cubic As3In4P (P-43m) (uniaxial strain ε = +0.8% along [111]) was studied in PBEsol (remark: without LO-TO splitting), where its highest Γ-point phonon frequency equals 292 1/cm.
A 2D sheet of SbScSeTe2 (isotropic in-plane strain of +2%) was studied in r²SCAN (remark: without LO-TO splitting), where its highest Γ-point phonon frequency equals 239 1/cm.